When Cr2Te3 in P-31c is calculated with PET-OMat-S (machine-learned potential), the formation energy per atom is -0.21 eV/atom.
When ZrTiSiGe in Pm, #6 is calculated with DFT (PBE) (remark: doubtful: it includes the strain energy of another functional's geometry), the formation energy per atom is -0.74 eV/atom.
We ran SCAN on Ba<sub>2</sub>TiVO<sub>6</sub> in P4/mmm, #123 (remark: doubtful: it includes the strain energy of another functional's geometry) and found that its formation energy per atom is -3.25 eV/atom.
When Ta3CN2 in Imm2 (Imm2 order with 33% unlike pairs) is calculated with DFT (PBEsol), the formation energy per atom is -1.02 eV/atom.
When Y<sub>2</sub>GaAlN<sub>4</sub> in Pmm2, #25 is calculated with PET-MAD-S 1.6 (machine-learned potential), the formation energy per atom is -1.27 eV/atom.
When TaNbRu5Co in Immm is calculated with DFT (r2SCAN), the formation energy per atom is -0.13 eV/atom.
When Sn2InTaO6 in P4/mmm is calculated with DFT (PBE), the formation energy per atom is -1.66 eV/atom.
We ran DFT (PBEsol) on HfZrSe<sub>4</sub> in Pc, #7 and found that its formation energy per atom is -1.25 eV/atom.